Simulation summary

| formula | space group | functional | mean bond length between the Cu site and its 9 nearest neighbours [Å] |
|---|---|---|---|
| Cu₂SrSe₂ | No. 15 | DFT (PBEsol) | 3.004 |